DFT results

α-cristobalite SiO2(101) with 4.9 single silanols per nm², band of the Si-O stretch of OH bonded to Si (mixed with the motion of the slab's own bonds; the higher in wavenumber of 2 such; 2 modes per cell) at the reacting site after the step O-Ru(C5H5)* + HCOOH → O-Ru(O2CH)* + CpH (earlier: RuCp2 binds at O-H and loses Cp as CpH), 1.6 nm² cell by r2SCAN+rVV10 (remark: such values missed their lab check in r2SCAN+rVV10; the product may have lower forms) -> harmonic wavenumber (intensity-weighted mean) 977 cm-1, harmonic wavenumber with D in place of H 953 cm-1
clean (110) surface of molybdenum, band of the symmetric Mo-F stretch of F bonded to three Mo (one mode per cell) at the reacting site before the step F* + SiF3* → SiF4 (earlier: SiF4 dissociates at its bond to F), 1.1 nm² surface cell by r2SCAN+rVV10 (remark: such values missed their lab check in r2SCAN+rVV10) -> harmonic wavenumber 410 cm-1
cubic yttrium(III) oxide (space group Ia-3), (O$_{\mathrm{i}}$–Al$_{\mathrm{Y}}$) defect complex, charge 0, C1 symmetry, local vibrational mode: the highest of 2, mainly a stretch of O-O by PBEsol at r2SCAN's lattice (remark: its lab check passed, but had no case like this) -> harmonic wavenumber 863 cm-1
otherwise H-terminated Si(110), band of the antisymmetric Ga-C stretch of CH3 bonded to Ga (one mode per cell) at the reacting site after the step Ga(CH3)3(g) → Ga(CH3)2* + CH3* (at two bonded surface atoms (bare Si and bare Si)), 1.3 nm² surface cell by PBEsol (remark: the product may have lower forms) -> harmonic wavenumber 560 cm-1
NH$_{2}$/NH-terminated β-Si$_{3}$N$_{4}$(0001) (6.0 NH$_{2}$ nm⁻², 6.0 NH nm⁻²), band of the N-H stretch of weakly hydrogen-bonded NH bonded to Hf and Si (one mode per cell) at the reacting site before the step N-Hf(NH2)(NEtMe)2* + NH3 → N-Hf(NH2)2(NEtMe)* + HNEtMe (earlier: Hf(NEtMe)4 binds at N-H and loses NEtMe as HNEtMe, then NH3 replaces the grafted group's NEtMe with NH2, releasing HNEtMe), 1.5 nm² surface cell by r2SCAN+rVV10 (remark: such values missed their lab check in r2SCAN+rVV10) -> harmonic wavenumber 3521 cm-1, harmonic wavenumber with D in place of H 2573 cm-1
bare Ru(0001), band of the Ru-C stretch of C bonded to O and Ru (one mode per cell) at the reacting site after the step Ni(CO)4 → Ni(CO)3* + CO*, 1.0 nm² cell by PBEsol (remark: such values missed their lab check in r2SCAN+rVV10; the product may have lower forms) -> harmonic wavenumber 493 cm-1
wurtzite aluminium nitride, (N$_{\mathrm{i}}$–Ge$_{\mathrm{Al}}$) defect complex, charge 0, Cs symmetry, local vibrational mode: the only one, an asymmetric N-N-Ge stretch by PBEsol at r2SCAN's lattice -> harmonic wavenumber 1133 cm-1
hydroxylated alpha-Al$_{2}$O$_{3}$ (1-102) carrying 4.1 × 10¹⁴ terminal and 4.1 × 10¹⁴ bridging OH per cm², band of the bend of OH bonded to three Al (the highest in wavenumber of 4 such; 2 modes per cell) at the reacting site after the step O-H* + SiMe3(NMe2) → O-SiMe3* + HNMe2, 1.2 nm² surface cell by PBEsol (remark: such values missed their lab check in r2SCAN+rVV10; the product may have lower forms) -> harmonic wavenumber (intensity-weighted mean) 1257 cm-1